compound & space group & system & theory & remark & result \\
\hline
HfZrO4 & Pc & C on O's site next to C on O's site, polar orthorhombic phase, Hf and Zr in alternate (001) planes, charge -1, spin 1/2, on the O site with 2 Hf and 2 Zr at a mean 2.19 Å and the O site with 2 Hf and 2 Zr at a mean 2.19 Å, about C1 symmetry, nucleus: Hf with 6 O at 2.05 to 2.26 Å and 1 C at 2.33 Å, 3.57 Å from the atom with the most spin & DD-PBE0 on HSE06 geometries & hardly checked against measurements for such a metal; this charge is never the stable one; the orbital term is left out, and may be large; the isotropic part lacks core polarization & isotropic component of the ¹⁷⁷Hf hyperfine tensor 70.3 MHz; ¹⁷⁷Hf anisotropic hyperfine parameter b (A∥ = a + 2b) 4.00 MHz \\
MgF2(110) slab & - & ligand transfer F* + SiCl(CH3)3 → Cl* + SiF(CH3)3, which hands Cl to a top Mg atom (originally bonded to 5 F), in-plane supercell area: 1.58 nm2 & rev-vdW-DF2//r2SCAN+rVV10 & not checked against measurements & pre-reaction adsorption energy, negative for a bound state -0.86 eV; final-state energy before desorption, relative to the separated reactants -0.45 eV \\
the reaction Al(CH3CH(CH2)CH3)2(hfac)* → Al(CH3CH(CH2)CH3)(hfac)* + CH3CH(CH2)CH3* on Al/Cu-terminated θ-CuAl2(101) & - & hfac: hexafluoroacetylacetonate & harmonic transition-state theory on rev-vdW-DF2 & this method missed its lab check on barriers; the barrier may be far too high, as the top wasn't joined to the reactant; no saddle, as the path falls straight to the products; further bonds break past the saddle & log10 k_b (s⁻¹ per site, unit coverages) at 300 °C 4.1; base-10 logarithm of the reactive sticking coefficient at 300 °C 0.0 \\
monoclinic zirconia & - & W_Zr center, charge -1, spin 3/2, about C1 symmetry, nucleus: O with 3 Zr at 2.13 to 2.28 Å and 1 W at 2.20 Å, 2.2 Å from the atom with the most spin & HSE06 & - & principal component of A(¹⁷O) with the smallest absolute value 0.50 MHz; ¹⁷O A-tensor eigenvalue of intermediate magnitude -3.68 MHz; oxygen-17 hyperfine interaction tensor eigenvalue farthest from zero -4.69 MHz; core spin-polarisation contribution to A_iso(¹⁷O) 1.13 MHz \\
anatase titanium dioxide & I4_1/amd, tetragonal & Cr_Ti center, overall spin moment 2 μB when the defect charge is +2, 1 μB when it is +1 & HSE06 & the same atoms are lower as another defect; the spin is unsure; such values missed their lab check & effective phonon energy at charge +2, +2/+1 configuration coordinate 39 meV; reorganization energy in charge state +1, from the optimized geometry of charge state +2 1.36 eV; Huang–Rhys factor on the q = +1 potential energy surface, starting from the q = +2 structure 27; effective phonon energy at charge +1, +2/+1 configuration coordinate 46 meV; full width at half maximum of the emission band at 0 K for electron capture at charge +2 0.60 eV \\
zinc-blende Si0.5Ge0.5 & F-43m, cubic & Mn_Si center, an ordered alloy, charge 0, spin 3/2, about C3v symmetry, nucleus: Ge with 3 Si at 2.37 to 2.40 Å and 1 Mn at 2.51 Å, 2.51 Å from the atom with the most spin, mean of 3 alike & PBEsol on HSE06 geometries & may be spin-contaminated; sensitive to the k-mesh & local spin population from Voronoi analysis -0.091 electrons \\
wurtzite aluminum nitride & - & C_Al center, M_tot = 0 μ_B at q = -1, M_tot = 1 μ_B at q = -2, metastable state at q = -1 & HSE06 & it has rearranged away from the named sites; one charge is never the lowest (negative U); from an extrapolated curve; such values missed their lab check & reorganization energy in charge state -2, from the optimized geometry of charge state -1 2.65 eV \\
4H-silicon carbide & - & manganese substituting for carbon, 4H polytype, quasi-cubic (k) C site, charge +1, 2 unpaired electrons, Mn relaxed off the site, like an interstitial beside a vacancy, no free-carrier scattering, 1e20 defects/cm³ & HSE06 (partly with r2SCAN force constants) + T-matrix and Boltzmann transport & the same calculation in r2SCAN missed its lab check on dopants that give free carriers; the defect's scattering is probably a little low; leaves out scattering by the defect's spin or reorientation; from a small supercell, whose images affect the defect strongly & average defect scattering rate of 2 THz phonons from the force-constant difference alone 0.44 ns⁻¹; average defect scattering rate of 3 THz phonons from the force-constant difference alone 2.6 ns⁻¹; average defect scattering rate of 4 THz phonons from the force-constant difference alone 11 ns⁻¹; average defect scattering rate of 6 THz phonons from the force-constant difference alone 160 ns⁻¹; average defect scattering rate of 8 THz phonons from the force-constant difference alone 210 ns⁻¹; average defect scattering rate of 12 THz phonons from the force-constant difference alone 150 ns⁻¹ \\
Ru(PF3)5 adsorbed on H-precovered Ru(0001) with 7.5 H atoms per nm² & - & periodic surface cell of 1.59 square nanometres & rev-vdW-DF2 & this method missed its lab check on clean surfaces & E_ad (negative = bound) -0.57 eV; coverage-induced change in adsorption energy from the clean surface (positive if weaker) -0.07 eV \\
amorphous InGa3Zn2O8 capped with amorphous HfO2 & - & O atom (bonded to 3 Ga at 1.86 to 1.87 Å; 2.9 Å from the defect's centre; 3.3 Å into the amorphous InGa3Zn2O8 from the interface) at an O vacancy with added F (charge +1; 1.1 Å into the amorphous InGa3Zn2O8 from the interface) in a stack & PBEsol ΔSCF on HSE06 geometries & atoms' shifts narrowly missed their lab check; one small model of the interface; includes a wider rearrangement of the stack & ΔE_B(O 1s) referenced to the average line position inside the a-InGa3Zn2O8 layer without the defect 0.75 eV; initial-state component of the O 1s binding-energy shift, referenced to the average peak position inside the pristine a-InGa3Zn2O8 0.47 eV; screening contribution to the O 1s binding-energy shift with respect to the average inside the a-InGa3Zn2O8 without the defect 0.28 eV \\
Ni(CO)3/Ni(111) & - & - & r2SCAN+rVV10//rev-vdW-DF2 & the same calculation in rev-vdW-DF2 missed its lab check; some starts fell apart, so it may be short-lived & reaction energy to form it from solid nickel and gaseous CH4, H2O and H2 4.08 eV \\
amorphous InGaZnO4 (cooled at 3 K/ps) & - & Ga atom (bonded to 4 O at 1.81 to 1.93 Å), defect-free, quenched sample 6 & LAK on r2SCAN geometries & such values missed their lab check; a learned potential made the glass & NQCC C_Q for Ga-71 -22.7 MHz \\
bare Al(111) & - & band of the antisymmetric C-H stretch of CH3 bonded to N (4 modes per cell) at the reacting site after the step SiMe3* → SiMe2* + Me* (earlier: SiMe3(NMe2) dissociates at its bond to NMe2), 1.1 nm² cell & PBEsol & not checked against measurements; the product may have lower forms & IR intensity per cell with the field normal to the surface 12 km/mol \\
hydrogen atom on rhodium (111) at a Me-amd precoverage of 2.5 per nm² & - & 1.57 nm² cell, Me-amd: N,N'-dimethylacetamidinate & RPBE//rev-vdW-DF2 & the same calculation in rev-vdW-DF2 missed its lab check on clean surfaces; the clean surface's cell may differ in width & coverage-induced change in adsorption energy from the clean surface (positive if weaker) 0.03 eV \\
layered hexagonal (held flat) Zn0.67Mg0.33O with In on 8.33% of the cation sites and compensating vacancies on 4.17% of the cation sites & - & stress-free, one quasi-random Zn26Mg16In4O48 cell & LDA & not checked against measurements & lattice parameter a 3.442 angstrom; c lattice parameter 4.315 angstrom \\
alpha-quartz silica & - & C_Si-Li_i associate, charge 0, spin 1/2, about C1 symmetry, nucleus: Si with 4 O at 1.61 to 1.64 Å, 2.66 Å from the atom with the most spin & r2SCAN on HSE06 geometries & the isotropic part lacks core polarization & ²⁹Si isotropic hf coupling (A_xx + A_yy + A_zz)/3 -11.4 MHz; anisotropic part b of the silicon-29 hyperfine interaction (where A∥ = a + 2b) -1.88 MHz \\